Computed values

crystal	space group	theory	enthalpy of formation [eV atom⁻¹]
Fe-Co-Mn-Ni compound Fe2CoMn2Ni	P4mm, tetragonal	r2SCAN+rVV10	0.1
titanium platinum nickel germanide (Ti2PtNiGe2)	P-4m2, tetragonal	optB88-vdW	-0.8